{"formula": "Cs3Mn2SnBr9", "sg": "P-3m1", "xc": "r²SCAN with spin–orbit coupling", "local orbital moment on Mn for spin quantisation along the c axis [Bohr magnetons]": 0.014, "m_L(Mn) with spins along the a direction [Bohr magnetons]": 0.014}
{"formula": "Cr1 Cs2 H6 Na1", "sg": "P-3m1", "xc": "r²SCAN with spin–orbit coupling", "MAE/V [MJ/m³]": 0.0030, "magnetic anisotropy energy (MAE) [meV per magnetic atom]": 0.0036}